Calculated properties

ZnGeTeO6 in P42nm by r2SCAN => magnetic moment 0.00 μB per atom
Sc3IrC4 in Immm by PBE => magnetic moment 0.00 μB per atom
Li2SiF6 in P21212, No. 18 by PBE => magnetic moment 0.00 μB per atom
Zr6N6I3Cl5 in P1 by r²SCAN+rVV10 => magnetic moment 0.00 μB per atom